Computed values

BiSr$_{2}$Cs$_{5}$Sb$_{2}$ (space group I4mm)
functional: PET-OMat-S+D3(BJ) (machine-learned potential)
transverse sound velocity v$_{t}$ of the polycrystalline aggregate: 1.373 km s⁻¹
Debye temperature Θ$_{D}$ from the average sound velocity: 124.7 K

GaAl2B5N8 (space group Pm)
functional: PET-OMAD-S (machine-learned potential)
compression modulus: 273 GPa